First-principles data

With HISS, we obtain for a (100)-oriented tetragonal Pd$_2$La$_2$Ca surface in No. 127 (11.9 Å film) a theoretical energy gap of 0.00 eV.
With DFT-HSE06, we obtain for triclinic SnInSe$_3$ in No. 2 (remark: doubtful: it includes the strain energy of another functional's geometry) a formation energy per atom of -0.44 eV/atom.